Simulation summary

crystal, space group, method, remark, wavenumber of the highest-lying longitudinal polar phonon [cm⁻¹]
triclinic V2O3, "P-1, triclinic", r2SCAN+U and HSE06, -, 731
CaAgRhF6, P42nm, r2SCAN meta-GGA, has imaginary modes, 561
C4H10Hg2O6P2, P21/c, r2SCAN and r2SCAN+rVV10, -, 3072
double perovskite Sr2CuWO6, -, r2SCAN and HSE06, -, 789